Computed values

| Compound | Case | Method | Remark | Result |
|---|---|---|---|---|
| O-deficient site (V_O) with added H close to the a-HfO2/a-InGaZn4O7 interface | 1.8 Å into the a-HfO2 from interface 1 | HSE | one site in one model | net spin magnetic moment in charge state +1 0.00 Bohr magnetons; d(H–Hf), shortest bond of the H atom, q = +1 2.036 Å; intrinsic atomic orbital (IAO) partial charge of H in charge state +1 -0.32 e |
| atomic O adsorbed on Ru(0001) precovered with 0.6 cymene per nm² | 1.59 nm² cell, cymene: p-cymene | r²SCAN+rVV10//rev-vdW-DF2 | the same calculation in rev-vdW-DF2 missed its lab check on clean surfaces | formation energy w.r.t. H2O(g) + H2(g) -0.79 eV |
| t-phase HfO2 (P42/nmc) with 18.8% Yb (cation-site basis) and 4.69% compensating O vacancies (O-site basis) | cell and ions relaxed to zero stress, single Hf26Yb6O61 SQS cell | r²SCAN+rVV10 | not checked against measurements; the tetragonal cell is distorted, and is tetragonal only on average; nearer to cubic than to tetragonal | direction-averaged optical permittivity 4.59 |
| HfCp(NMe2)3 adsorbed on fluorinated monoclinic HfO2(001), with 7.6 bridging F per nm² | associative (non-dissociative) adsorption at 0.95 nm⁻² | r²SCAN+rVV10 | one of several forms of this termination; the surface is metastable, as it has a lower form | net charge of the adsorbed species by Bader partitioning 0.27 e; ΔE_vac on adsorption -1.11 eV |